{"formula": "Sb₄SeTe₅", "case": "free-standing 2D crystal, +2% equibiaxial in-plane strain", "xc": "DFT-PBE", "energy relative to the unstrained structure [meV/atom]": 5.637, "mean in-plane 2D stress (positive = tensile) [N/m]": 1.407}